Calculated properties

| formula | space group | system | method | remark | result |
|---|---|---|---|---|---|
| CaCs₂O₄Zr | Pbcm, orthorhombic | NM calculation | r²SCAN+rVV10 | - | density 5.49 g/cm³; cohesive energy 5.42 eV/atom |
| Ta₂Ti | P4₂/mnm, tetragonal | - | DFT (r2SCAN) | - | volume 17.7 Å³ per atom |
| Zr2PS2 | R-3m | - | r²SCAN+rVV10 | - | volume 21.0 Å³ per atom |
| HfO₃Sn | R3̄, rhombohedral | - | DFT (r2SCAN) | - | density 6.37 g/cm³; energy above competing phases 119 meV/atom; cohesive energy 6.35 eV/atom |
| pyrite-type platinum diphosphide | Pa3̄, cubic | (2 1 0) surface | DFT (r2SCAN) | may be polar | surface energy 1.96 J/m² |
| B₃CoV | Cmcm, orthorhombic | (1 5 1) surface, NM calculation | DFT (PBEsol) | - | work function 4.88 eV |
| La₂Si | P6̄2m, hexagonal | - | DFT (r2SCAN) | - | volume 29.4 Å³ per atom |
| Ni7Ga | Fm-3m | (110) surface | DFT (r2SCAN) | - | work function 4.46 eV |
| Ru2ZrAl | Fm-3m | (110) surface | learned potential, on a structure that it relaxed and DFT didn't | - | adsorption energy of CO by a learned potential, on a structure that it relaxed and DFT didn't -2.00 eV |
| dicalcium ferrite (Ca₂Fe₂O₅) | Pnma, orthorhombic | - | DFT (r2SCAN) | - | net magnetic moment 0.00 μB per atom |
| GeS₄Zn₂ | I4̄2m, tetragonal | - | hybrid DFT (HSE06) | - | theoretical least direct gap 3.62 eV |
| CNTa₂ | I4₁/amd, tetragonal | (1 0 5) surface | DFT (r2SCAN) | - | surface energy 1.92 J/m² |